First-principles data

Formula	Symmetry	System	Functional	Remark	Result
Au2Be	#139	averaged over orientations, single crystal with fully diffuse surfaces	PBEsol + a Boltzmann size-effect model	not checked against measurements; its bulk resistivity comes from a calculation that missed its lab check	ρ(295 K) of a square wire, w = h = 5 nm 23.6 μΩ·cm; ρ(295 K) of a square wire, w = h = 10 nm 15.1 μΩ·cm; ρ(295 K) of a square wire, w = h = 20 nm 10.8 μΩ·cm; ρ(295 K) of a square wire, w = h = 50 nm 8.26 μΩ·cm
Ca2Pd3Ge	#166	(10-11) top surface, current along [01-1-1], single crystal with fully diffuse surfaces	r2SCAN + a Boltzmann size-effect model	not checked against measurements; its bulk resistivity comes from a calculation that missed its lab check	ρ(295 K) of a square wire, w = h = 5 nm 43.8 μΩ·cm; ρ(295 K) of a square wire, w = h = 10 nm 28.2 μΩ·cm; ρ(295 K) of a square wire, w = h = 20 nm 20.2 μΩ·cm
alpha-aluminium	-	(110) top surface, current along [1-10], single crystal with fully diffuse surfaces	r2SCAN + a Boltzmann size-effect model	not checked against measurements	ρ(295 K) of a square wire, w = h = 5 nm 13.1 μΩ·cm; ρ(295 K) of a square wire, w = h = 10 nm 7.59 μΩ·cm; ρ(295 K) of a square wire, w = h = 20 nm 4.80 μΩ·cm
Al2Ti	Cmmm	(011) top surface, current in that plane and perpendicular to [100], single crystal with fully diffuse surfaces, with the a axis shorter than b	r2SCAN + a Boltzmann size-effect model	not checked against measurements; its bulk resistivity comes from a calculation that missed its lab check	ρ(295 K) of a square wire, w = h = 5 nm 66.0 μΩ·cm; ρ(295 K) of a square wire, w = h = 10 nm 41.2 μΩ·cm; ρ(295 K) of a square wire, w = h = 20 nm 28.7 μΩ·cm